First-principles data

According to rev-vdW-DF2, the band of the skeletal bend at CH bonded to two C and Hf (the lower in wavenumber of 2 such; 2 modes per cell) at the reacting site before the step O-Hf(C5H5)(NMe2)(OH)* + H2O → O-Hf(C5H5)(OH)2* + HNMe2 (earlier: HfCp(NMe2)3 binds at O-H and loses NMe2 as HNMe2, then H2O replaces the grafted group's NMe2 with OH, releasing HNMe2) on (101) surface of α-cristobalite SiO₂ with 4.9 Q³ silanols/nm² (1.6 nm² cell) (remark: such values missed their lab check in r2SCAN+rVV10) has an intensity-weighted band centre (harmonic) of 606 cm^-1.

At the r²SCAN+rVV10//rev-vdW-DF2 level, the reaction Si3H8* → SiH3SiH2* + SiH3* on Si-terminated CoSi2(111) precovered with 2.7 Me-amd per nm² (1.49 nm² cell, Me-amd: N,N'-dimethylacetamidinate) (remark: the same calculation in rev-vdW-DF2 missed its lab check on clean surfaces' barriers; the layer rearranges into a higher form than its reference, and a lower one may exist; the layer has a lower arrangement that the search missed; the barrier may be too high, as the path starts above the reactants' lowest state) shows an activation barrier for the back reaction starting from separately adsorbed products of 2.43 eV.

According to DFT (r2SCAN), GaSb (space group F-43m) doped with Si to 1.1×10²¹ cm⁻³ (6.25% substitution of Ga) (periodic array of neutral dopants, at the undoped r2SCAN+rVV10 lattice) (remark: not checked against measurements) has a spin–orbit coupling (SOC) contribution to the Fermi level position above the conduction band bottom for rigid-band filling of the pure host to the same electron density of -0.006 eV.

At the HSE06 ΔSCF on r²SCAN+rVV10 geometries level, a surface N atom (bonded to 2 H and Al, and to B of the adsorbate; donating 2 H bonds to N; 0.1 Å above the adsorbate-free surface's top heavy atom) beside intact adsorbed BCl3 on AlN(101̄0) surface with every topmost Al capped by one NH₂ and every topmost N by one H (coverage 1.08 per nm²) (remark: its lab check passed, but had no case like this) shows an E_B(N 1s) (adsorbate-free surface E_vac = 0, calibrated to one experimental line) of 403.81 eV and a binding energy offset of the nitrogen 1s photoemission peak from the substrate's own peak of 2.87 eV.

At the hybrid DFT (HSE06) level, Si on Zr's site next to Y on Zr's site in monoclinic ZrO2 (P21/c) (charge 0, spin 1/2, about C1 symmetry, nucleus: Zr with 7 O at 2.05 to 2.22 Å, 2.19 Å from the atom with the most spin) (remark: a lower, rearranged state exists; the isotropic part lacks core polarization) shows a ⁹¹Zr anisotropic hyperfine coupling constant b (A∥ = a + 2b) of -0.89 MHz.

At the r²SCAN with half a core hole level, an O atom (neighbours Ga at 1.95 Å (which has 4 O), In at 2.23 Å (6 O), In at 2.24 Å (5 O), In at 2.35 Å (6 O); 2.42 Å from the defect) at an O vacancy (charge 0; the missing O was bonded to 2 In and 1 Ga; nearest metals In at 1.9 Å, In at 2.1 Å, Ga at 2.2 Å, In at 3.6 Å and In at 3.6 Å) in amorphous In-Ga oxide (In:Ga = 2:1) (remark: such values missed their lab check; a learned potential made the glass; it may ionize in a larger cell) shows an O K-edge XANES onset shift (same atom, with defect minus without) of -0.75 eV and an O K-edge absorption centroid shift relative to the same atom without the defect of -0.39 eV.

At the DD-PBE0 on HSE06 geometries level, a Bi(Hf) center in m-hafnium dioxide (charge 0, spin 1/2, about C1 symmetry, nucleus: O with 3 Hf at 2.15 to 2.23 Å and 1 Bi at 2.29 Å, 2.29 Å from the atom with the most spin) (remark: this charge is never the stable one) shows a ¹⁷O hyperfine coupling (A_xx + A_yy + A_zz)/3 of -25.0 MHz, a ¹⁷O anisotropic HFCC A_aniso (A∥ = A_iso + 2A_aniso) of -14.9 MHz, a nuclear quadrupole coupling constant of ¹⁷O of -1.75 MHz and a Voronoi spin population of the atom of 0.091 electrons.

According to rev-vdW-DF2, the reaction W((CH3)3CN)2(N(CH3)2)2(g) → W(s) + 2 CH3C(CH2)CH3(g) + 2 C2H2(g) + 5 H2(g) + 2 N2(g) (remark: this method missed its lab check, putting depositions too far uphill) has a reaction energy (electronic) of 8.86 eV, a reaction Gibbs energy at 200 °C with all gaseous species at partial pressures of 1 bar of 0.61 eV, a reaction Gibbs energy at 300 °C with all gaseous species at partial pressures of 1 bar of -0.80 eV and a reaction Gibbs energy at 400 °C with all gaseous species at partial pressures of 1 bar of -2.22 eV.

According to PBEsol on r²SCAN geometries, Hf on Au's site in AuAl2 (Fm-3m) (rich limits set by the pure elements or spontaneous vacancies, ignoring other compounds) (remark: not checked against measurements) has a Hf impurity formation energy in the Au-rich limit, referenced to bulk Hf of 3.81 eV and a Hf impurity formation energy in the Al-rich limit, referenced to bulk Hf of 2.45 eV.

At the DFT (r2SCAN) level, Se on As's site next to Si on As's site in zinc-blende GaAs (F-43m) (charge 0, Cs symmetry, local vibrational mode: the 2nd highest of 3) shows a Δω_harm (²⁸Si→³⁰Si at defect Si) of -10.7 cm^-1.

According to r²SCAN+rVV10, SrTiO₃ in the perovskite structure with 1 Ba and 1 Hf substituting for Sr and Ti, respectively, per 8 f.u. (one quasi-random cell, stress-free, space group R3) (remark: not checked against measurements) has an average Hf–ligand bond length of 2.048 Å, a shortest bond distance involving hafnium of 2.041 Å, an effective coordination number (ECoN) of Hf of 6, a maximum atomic displacement of Hf relative to its ideal position of 0.03 Å and a maximum atomic displacement of O relative to its ideal position of 0.26 Å.

According to PBEsol on HSE06 geometries, a Znᵢ center in zinc-blende Si₀.₅Ge₀.₅ (an ordered alloy, charge +1, spin 1/2, about Td symmetry, nucleus: Ge with 4 Si at 2.40 to 2.47 Å and 1 Zn at 2.83 Å, 2.83 Å from the atom with the most spin, mean of 6 alike) (remark: another electronic state than HSE06's; not a gapped ground state in this method; the isotropic part lacks core polarization) has an isotropic ⁷³Ge hyperfine constant of 0.13 MHz and a uniaxial part (A∥ − A_iso)/2 of the Ge-73 hyperfine tensor of 0.01 MHz.

At the LAK on r²SCAN geometries level, an O atom (bonded to 1 In and 2 Ga; 3.66 Å from the defect) at an O vacancy (charge +2; the missing O was bonded to 2 In and 2 Zn; nearest metals Zn at 2.1 Å, In at 2.2 Å, In at 2.3 Å, Zn at 2.5 Å and Ga at 2.7 Å) in a-InGaZnO₄ cooled at a rate of 3 × 10¹² K/s (remark: such values missed their lab check; a learned potential made the glass; includes a lasting rearrangement of the glass) shows an oxygen-17 quadrupolar coupling C_Q of 4.91 MHz.

According to DFT (r2SCAN), a Ga atom (bonded to 4 O; 3.58 Å from the defect) at an O vacancy (charge +2; the missing O was bonded to 2 Ga and 1 Zn; nearest metals Ga at 2.1 Å, Ga at 2.4 Å, Ga at 2.8 Å, Ga at 3.0 Å and Zn at 3.2 Å) in amorphous In-Ga-Zn oxide (In:Ga:Zn = 1:4:1) (remark: such values missed their lab check; a learned potential made the glass) has a ⁷¹Ga quadrupole coupling constant (C_Q) of 17.1 MHz and an EFG tensor asymmetry of 0.87.

According to transition-state theory with Eckart tunneling on r²SCAN-D4//ωB97X-D3(BJ), the gas-phase proton-transfer reaction WO(OH)₂Cl₂ + H₂O → WO(OH)₃Cl + HCl (remark: the same calculation in ωB97M-V missed its lab check on rates) has a log10(k_∞/cm³ molecule⁻¹ s⁻¹) at 100 °C of -13.2, a log10(k_∞/cm³ molecule⁻¹ s⁻¹) at 200 °C of -13.3, a log10(k_∞/cm³ molecule⁻¹ s⁻¹) at 300 °C of -13.4 and a log10(k_∞/cm³ molecule⁻¹ s⁻¹) at 400 °C of -13.4.

At the PBE0-D3(BJ)/SMD//B3LYP-D4 level, Ti–O bond scission in Ti(OH)₃-OTi(OH)₃, a molecular model of TiO₂, via acidic hydrolysis with H₃O⁺ in water (4 further explicit waters, etchant at 1 mol/L, hydrolysis) (remark: this method missed its lab check; includes the metal's uptake of water; the metal may hold too few waters; forms with a further bridge, which can be much lower, were left out) shows a ΔG of the reactant complex vs. separated reactants (25 °C) of -17.0 kJ mol⁻¹, a transition-state Gibbs energy with respect to the separated reactants (Ti–O scission, 25 °C) of 39.5 kJ mol⁻¹ and a Gibbs energy ΔG of the post-reactive complex relative to the reactants at infinite separation (25 °C) of 26.6 kJ mol⁻¹.

According to rev-vdW-DF2, CO loss from adsorbed Ir(hfac)(CO)₂, Ir(hfac)(CO)₂* → Ir(hfac)(CO)* + CO*, on Ir(111) at an Zn precoverage of 15.5 nm⁻² (1.61 nm² cell, hfac: hexafluoroacetylacetonate) (remark: this method missed its lab check on clean surfaces' barriers) has a forward activation barrier from the adsorbed reactant of 1.28 eV and an E_a,app (from the gas-phase reactant) of 0.19 eV.

According to transition-state theory on RPBE//r²SCAN+rVV10, the reaction O-H* + TiCl4 → O-TiCl3* + HCl (first ligand exchange) on OH/H-terminated Ge(100)-(2×1), one of each per dimer, with all OH groups on the same side of the dimer row (1.28 nm² cell) (remark: r2SCAN+rVV10 missed its lab check on barriers) has a lg(r/s⁻¹) per free surface site, gas → TS, 1 Torr, 300 °C of -6.3 and a lg(r/s⁻¹) per free surface site, gas → TS, 1 Torr, 400 °C of -5.3.

According to r²SCAN+rVV10, the reaction GeH3Cl(g) → GeH3* + Cl* (dissociative adsorption) at neighbouring atoms of two dimers in one row (bare Si and bare Si) on otherwise H-terminated Si(001)-(2×1) (2.36 nm² cell) (remark: not checked against measurements) has an adsorption energy of the reactant before it reacts (negative values mean binding) of -0.43 eV and an energy of the product relative to the separated reactants of -2.94 eV.

According to HSE06 on r²SCAN geometries, an H atom (neighbours Zn at 1.61 Å (which has 3 O), In at 1.85 Å (5 O); nearest O at 2.39 and 2.66 Å) at interstitial H (charge -1; as H on metal; nearest metals Zn at 1.6 Å, In at 1.9 Å, In at 3.1 Å, In at 3.3 Å and Zn at 3.5 Å) in amorphous In-Ga-Zn oxide (In:Ga:Zn = 2:1:3) (remark: such values missed their lab check, which had only other elements; a learned potential made the glass; usually not the lowest form at this charge) has a C_Q(²H) of 0.091 MHz and an EFG tensor asymmetry of 0.09.

According to DFT (r2SCAN), a Zn atom (with a share of the trapped electrons; neighbours O at 1.96, 2.00 and 2.05 Å; nearest metal Ga at 2.49 Å; 1.58 Å from the defect) at an O vacancy (charge 0; the missing O was bonded to 2 Ga and 1 Zn; nearest metals Ga at 1.5 Å, Ga at 1.6 Å, Zn at 1.6 Å, Zn at 3.7 Å and Ga at 3.8 Å) in Ga-Zn-O in the amorphous phase (Ga:Zn at. ratio 2:1) (remark: not checked against measurements; a learned potential made the glass; with the core hole its sign may differ) has a ΔE_B(Zn 1s, initial state) with respect to the pristine-film Zn average of 1.10 eV and a Zn 1s binding energy shift without final-state effects, relative to the same atom in the absence of the defect of 1.19 eV.

According to r²SCAN+rVV10, the ligand transfer O* + Hacnac → O-H* + acnac* (acnac = 4-iminopent-2-en-2-olate), which hands acnac to a top Al atom (originally bonded to 3 O) on adsorbate-free amorphous Al₂O₃ (1.11 nm² cell) (remark: one patch of a glass that a learned potential made) has a Bader atomic charge of the reacting aluminum atom in the transition-state structure of 2.59 e, a Bader atomic charge of the reacting hydrogen atom in the transition-state structure of 0.61 e and a Bader atomic charge of the reacting nitrogen atom in the transition-state structure of -1.27 e.

At the r²SCAN+rVV10 level, a Feᵢ center in cristobalite-like germanium(IV) selenide (I4̄2d) (remark: a lower state may be missing; this charge state isn't settled) shows a μ_Fe in the PAW sphere at defect charge state q = +2 of 3.41 μ_B, a μ_Fe in the PAW sphere at defect charge state q = +1 of 2.90 μ_B, a μ_Fe in the PAW sphere at defect charge state q = -1 of 2.85 μ_B and a μ_Fe in the PAW sphere at defect charge state q = -4 of 3.14 μ_B.

At the RPBE//rev-vdW-DF2 level, the surface dissociation step Hf(NH₃)Br₄* + * → Hf(NH₂)Br₄* + H* on Hf/N-terminated HfN(100) (remark: a much lower path may exist) shows a forward activation barrier from the adsorbed reactant of 1.73 eV.